{"formula": "LaAu2Ag2", "sg": "I4/mmm", "xc": "PET-OMAD-S (machine-learned potential)", "lowest optical phonon at the zone centre (negative if imaginary) [cm⁻¹]": 63.66}
{"formula": "MgHf4InN2", "sg": "#187", "xc": "PET-OMat-S (machine-learned potential)", "lowest optical phonon at the zone centre (negative if imaginary) [cm⁻¹]": 39.69}
{"formula": "ordered CaZnSi0.5Ge0.5", "sg": "#187", "xc": "PBEsol", "lowest optical phonon at the zone centre (negative if imaginary) [cm⁻¹]": 57.90}
{"formula": "Ag3ZnAl6", "sg": "#164", "xc": "PBEsol", "lowest optical phonon at the zone centre (negative if imaginary) [cm⁻¹]": 26.57}